DFT results

RPA on r2SCAN's orbitals run on extra lithium atom in fluorosilicate glass (SiOF) with F content of 7%, charge +1, mean over cells (remark: not checked against measurements; the glass is a bond-switching model; from 1 of 3 cells) finished: correction to the r2SCAN barrier for migrating 10 Å from the lowest-energy site = -0.02 eV
rev-vdW-DF2 run on N in place of one Ta atom 3.3 Å below the N-terminated ε-TaN(10-11) surface, N relaxes off the site finished: height h of N above the top atoms of the bare surface = -2.62 Å, displacement Δr of N from its nominal lattice site = 1.73 Å, N–Ta NN distance = 1.84 Å, partial charge on N from Bader analysis = -1.17 e, maximum relaxation distance of any host atom = 0.33 Å